Simulation summary

HfTa3C4 (space group Pm-3m), +2% biaxial strain in the (111) plane by SevenNet-0 (machine-learned potential) (remark: without LO-TO splitting) → highest zone-center phonon frequency 566 cm⁻¹